DFT results

HSE03 run on orthorhombic Fe3O4 (iron(II,III) oxide) (No. 38) finished: largest local spin magnetic moment μ_spin = 3.967 μB [experiment: Fe3O4 (Fd-3m): ordered moment 3.7 μB (powder, for Fe, 298 K, B (octahedral) site, room temperature uncertain)]
LDA run on CsCl-type ScCo, (110) slab, film thickness 8.7 Å finished: largest local spin magnetic moment μ_spin = 0.195 μB
HSE06 run on monoclinic Sr2InReO6 (No. 14) finished: largest local spin magnetic moment μ_spin = 1.106 μB
RS-DDH run on stillwellite-type strontium borophosphate, neutral hydrogen interstitial defect (H(i)), simulation box of 24 atoms (remark: doubtful: differences from other cells or methods may come from unequal k-meshes, smearings or other settings) finished: largest local spin magnetic moment μ_spin = 0.695 μB
r2SCAN run on trigonal KGeVCl6 (No. 149) finished: largest local spin magnetic moment μ_spin = 2.081 μB
PBEsol run on HgB24P10As10Sb5 (C2) (remark: doubtful: the moment doesn't fit the electron count, so bands are partly filled on this k-mesh) finished: largest local spin magnetic moment μ_spin = 0.038 μB
TASK run on orthorhombic GaAl7N8 (No. 38), neutral aluminum vacancy (VAl) (site 3 of 5), simulation box of 48 atoms finished: largest local spin magnetic moment μ_spin = 0.344 μB
vdW-DF-cx run on monoclinic Ca2NiWO6 (No. 14), (010) slab, film thickness 11.0 Å finished: largest local spin magnetic moment μ_spin = 1.554 μB
r2SCAN+rVV10 run on rhombohedral Ga4P3As (No. 160), neutral gallium vacancy (VGa) (site 5 of 8), simulation box of 48 atoms finished: largest local spin magnetic moment μ_spin = 0.352 μB
HSE06 run on KLiRhF6 (P312), (11-20) surface, 10.5 Å film finished: largest local spin magnetic moment μ_spin = 0.581 μB
LDA+U run on melilite-type Sr2CuSi2O7 finished: largest local spin magnetic moment μ_spin = 0.704 μB
r2SCAN run on KFeAgF6 (C2), (100) surface, 8.8 Å film finished: largest local spin magnetic moment μ_spin = 4.045 μB
optB88-vdW run on weberite (Na2MgAlF7), neutral fluorine vacancy (VF) (next to 1 Al and 1 Mg), simulation box of 44 atoms (remark: doubtful: differences from other cells or methods may come from unequal k-meshes, smearings or other settings) finished: largest local spin magnetic moment μ_spin = 0.356 μB
TASK run on orthorhombic NaCuF3 (sodium copper trifluoride) (No. 62), (100) slab, film thickness 11.1 Å finished: largest local spin magnetic moment μ_spin = 0.774 μB
SOGGA run on CdNiC2O6 (R-3) finished: largest local spin magnetic moment μ_spin = 1.582 μB
DD-r2SCANH run on hexagonal KSe (dipotassium diselenide) (No. 189), neutral potassium vacancy (VK) (site 1 of 2), simulation box of 36 atoms finished: largest local spin magnetic moment μ_spin = 0.111 μB